Calculated properties

Calculations on a surface Ta atom (bonded to 10 Ta, and to Cl of the adsorbate; 0.1 Å above the adsorbate-free surface's top heavy atom; one of 8 alike) beside reacted WCl5 (split into ClW (on Ta) and 4 × Cl (on Ta)) on bare Ta(110) (coverage 0.81 per nm²) with PBEsol ΔSCF on r²SCAN+rVV10 geometries (remark: its lab check passed, but had no case like this; other products may be lower) yield a core-level Ta 4f7/2 binding energy (from the Fermi level, calibrated to one measured line) of 22.03 eV and a core-level Ta 4f7/2 binding-energy shift (relative to the substrate's own line) of 0.46 eV.
Calculations on a surface Ta atom (bonded to 3 N, and to Cl and Hf of the adsorbate; 0.1 Å above the adsorbate-free surface's top heavy atom) beside reacted HfCl4 (split into Cl2Hf (on Ta) and 2 × Cl (on Ta)) on bare θ-TaN(0001), ending in Ta (coverage 1.12 per nm²) with RPBE ΔSCF on r²SCAN+rVV10 geometries (remark: its lab check passed, but had no case like this; the surface is metastable, as it has a lower form; its calibration, in a metal, may not carry over; other products may be lower) yield a core-level Ta 4f7/2 binding energy (from the Fermi level, calibrated to one measured line) of 22.85 eV.